Computed values

In the lab, Mo0.5W0.5S2 (alloy, P63/mmc) shows a smallest direct gap of 1.86 eV (300 K, A exciton transition energy, exciton binding not added). At the LDA level, Mo1 S4 W1 (space group P-6m2) shows a calculated direct band gap of 1.552 eV.

At the PBEsol level, O6 Si2 Sn1 (space group C222) (on the lattice of GeSi2O6) (remark: doubtful) shows a calculated electronic band gap of 3.40 eV.

According to PBE+D3(BJ), Nb3MoS8 (space group Cm) has a calculated electronic band gap of 0.00 eV.

At the PBEsol level, Hf1 O4 Zr1 (space group P-4m2) shows a D_calc of 8.380 g/cc, an average nearest-neighbor distance ⟨d_NN⟩ of 2.067 angstrom, a lattice constant a of 3.576 angstrom, a unit-cell edge length c of 5.172 angstrom and a mean distance between the hafnium site and the 4 closest atoms of 2.065 angstrom.